Crystal	Case	Method	Remark	Binding energy of the reactant to the surface (negative if bound) [eV]	ΔE (separated reactants → product) [eV]
α-cristobalite SiO2(101) at 4.9 NH2/nm²	etch step (*O)2SiF2 + HF(g) → (*O)SiF3 + *OH (HF breaking the Si-O back bond, with a neighbouring group of the surface as the proton's relay; once the site has reacted with 1 HF), computational cell spanning 1.63 nm² in the surface plane	RPBE//r2SCAN+rVV10	not checked against measurements; the surface is metastable, as it has a lower form	-0.39	-0.27
hydrogen-passivated Si(100)-2×1 surface with one hydrogen atom on each dimer atom	etch step H2O2(g) → H2O (near the surface, with no covalent bond to it) + O (on a further Si and a further Si), with the surface's Si-Si parted (the first reaction of H2O2 near the Si-Si dimer bond of (*Si)2(*SiH)SiH; biaxially strained by -2%), computational cell spanning 1.14 nm² in the surface plane	rev-vdW-DF2//r2SCAN+rVV10	not checked against measurements	-0.22	-5.07